First-principles data

Calculations on BGaRh3 (space group P63/mmc) with r2SCAN meta-GGA yield an interband ε2 (3 eV) of 12 and an interband ε2 (5 eV) of 9.1.